DFT results

PBE predicts that zincite (ZnO) (-1.6% biaxial strain in the (0001) plane) has a strain energy per atom of 4.392 meV per atom and an avg. in-plane stress (+ = tension) of -3.462 GPa.